DFT results

PBEsol predicts that CsBi2NbSe6 (C2/m) has an average distance from the Cs site to its 7 nearest neighbors of 3.735 Å.